Simulation summary

At the r2SCAN meta-GGA level, Sc₄GeS₃ (P4/mmm, no. 123) shows a ρ(300 K) for 8 nm × 8 nm wire from r2SCAN of 50.6 micro-ohm cm.

According to r2SCAN meta-GGA, the Tb-Ni-Al compound TbNi₂Al₃ (P6/mmm, no. 191) has a ρ(300 K) for 8 nm × 8 nm wire from r2SCAN of 22.8 micro-ohm cm.

At the r2SCAN meta-GGA level, Ag3Zn5Al3 (P3m1) shows a ρ(300 K) for 8 nm × 8 nm wire from r2SCAN of 22.2 micro-ohm cm.

At the r2SCAN meta-GGA level, Sc₂NS (R3̄m, no. 166) shows a ρ(300 K) for 8 nm × 8 nm wire from r2SCAN of 36.4 micro-ohm cm.

According to r2SCAN meta-GGA, La3ThSi8 (P6/mmm) has a ρ(300 K) for 8 nm × 8 nm wire from r2SCAN of 36.9 micro-ohm cm.

According to r2SCAN meta-GGA, ScTi3B6C (R3m) has a ρ(300 K) for 8 nm × 8 nm wire from r2SCAN of 28.3 micro-ohm cm.

According to r2SCAN meta-GGA, B2 PdIn has a ρ(300 K) for 8 nm × 8 nm wire from r2SCAN of 22.8 micro-ohm cm.

At the r2SCAN meta-GGA level, the Ca-Cu-Au compound Ca₂Cu₉Au (Cmmm, no. 65) shows a ρ(300 K) for 8 nm × 8 nm wire from r2SCAN of 12.4 micro-ohm cm.

According to r2SCAN meta-GGA, the Dy-Rh-Ga compound DyRhGa₅ (P4/mmm, no. 123) has a ρ(300 K) for 8 nm × 8 nm wire from r2SCAN of 27.9 micro-ohm cm.

According to r2SCAN meta-GGA, Sc3ZrC3O (Pm-3m) has a ρ(300 K) for 8 nm × 8 nm wire from r2SCAN of 32.8 micro-ohm cm.

At the r2SCAN meta-GGA level, vanadium osmium boride (VOs₃B₈) (P6₃/mmc, no. 194) shows a ρ(300 K) for 8 nm × 8 nm wire from r2SCAN of 10.0 micro-ohm cm.

According to r2SCAN meta-GGA, the Dy-Ir-Au compound Dy₂IrAu (Fm3̄m, no. 225) has a ρ(300 K) for 8 nm × 8 nm wire from r2SCAN of 23.8 micro-ohm cm.

At the r2SCAN meta-GGA level, Li4Mg2AlSi (P-4m2) shows a ρ(300 K) for 8 nm × 8 nm wire from r2SCAN of 25.8 micro-ohm cm and a phonon-limited resistivity–density product at 300 K of 21.3 μΩ cm g/cm³.

At the r2SCAN meta-GGA level, lutetium tin selenide (Lu₃SnSe₂) (Immm, no. 71) shows a ρ(300 K) for 8 nm × 8 nm wire from r2SCAN of 36.3 micro-ohm cm.

At the r2SCAN meta-GGA level, Hf₂SiAsTe₂ (P4̄m2, no. 115) shows a ρ(300 K) for 8 nm × 8 nm wire from r2SCAN of 25.4 micro-ohm cm.

At the r2SCAN meta-GGA level, copper indium sulfide (Cu₃InS₄) (I4̄2m, no. 121) shows a ρ(300 K) for 8 nm × 8 nm wire from r2SCAN of 39.9 micro-ohm cm.

According to r2SCAN meta-GGA, rock-salt ZrN (Fm-3m) has a ρ(300 K) for 8 nm × 8 nm wire from r2SCAN of 20.6 micro-ohm cm.

At the r2SCAN meta-GGA level, the Mg-Au-Zn compound Mg₃Au₄Zn (P4/mmm, no. 123) shows a ρ(300 K) for 8 nm × 8 nm wire from r2SCAN of 16.3 micro-ohm cm.

At the r2SCAN meta-GGA level, hafnium molybdenum nitride (Hf₅Mo₉N₅) (P4/mmm, no. 123) shows a ρ(300 K) for 8 nm × 8 nm wire from r2SCAN of 28.2 micro-ohm cm.

According to r2SCAN meta-GGA, titanium niobium nitride (Ti₃NbN₄) (P6₃/mmc, no. 194) has a ρ(300 K) for 8 nm × 8 nm wire from r2SCAN of 56.1 micro-ohm cm.

At the r2SCAN meta-GGA level, magnesium copper germanide (MgCuGe) (P4/nmm, no. 129) shows a ρ(300 K) for 8 nm × 8 nm wire from r2SCAN of 20.2 micro-ohm cm.

At the r2SCAN meta-GGA level, the Sr-Rh-Ga-Al compound SrRhGa₂Al₄ (P4/mmm, no. 123) shows a ρ(300 K) for 8 nm × 8 nm wire from r2SCAN of 22.3 micro-ohm cm.

According to r2SCAN meta-GGA, scandium niobium boride (ScNb₂B₆) (P6/mmm, no. 191) has a ρ(300 K) for 8 nm × 8 nm wire from r2SCAN of 20.0 micro-ohm cm.

At the r2SCAN meta-GGA level, the Ir-Sn-Bi compound Ir₃Sn₂Bi (P6̄2m, no. 189) shows a ρ(300 K) for 8 nm × 8 nm wire from r2SCAN of 8.6 micro-ohm cm.

At the r2SCAN meta-GGA level, Ti3BeB5 (P-62m) shows a ρ(300 K) for 8 nm × 8 nm wire from r2SCAN of 20.5 micro-ohm cm.

According to r2SCAN meta-GGA, Sc4HfN5 (I4/m) has a ρ(300 K) for 8 nm × 8 nm wire from r2SCAN of 27.4 micro-ohm cm.

At the r2SCAN meta-GGA level, dysprosium nickel copper silicide (DyNiCuSi₂) (I4̄m2, no. 119) shows a ρ(300 K) for 8 nm × 8 nm wire from r2SCAN of 16.3 micro-ohm cm.

According to r2SCAN meta-GGA, the Pd-Cu compound Pd₂Cu₃ (I4/mmm, no. 139) has a ρ(300 K) for 8 nm × 8 nm wire from r2SCAN of 14.4 micro-ohm cm.

At the r2SCAN meta-GGA level, the Sm-Pd-Cu compound SmPd₅Cu₄ (Cmmm, no. 65) shows a ρ(300 K) for 8 nm × 8 nm wire from r2SCAN of 24.2 micro-ohm cm.

At the r2SCAN meta-GGA level, CaCuZn4 (P-6m2) shows a ρ(300 K) for 8 nm × 8 nm wire from r2SCAN of 17.5 micro-ohm cm.

At the r2SCAN meta-GGA level, AlB2-type HfB2 (P6/mmm) shows a ρ(300 K) for 8 nm × 8 nm wire from r2SCAN of 27.5 micro-ohm cm.

According to r2SCAN meta-GGA, Ti5HgB8 (P-6m2) has a ρ(300 K) for 8 nm × 8 nm wire from r2SCAN of 18.9 micro-ohm cm.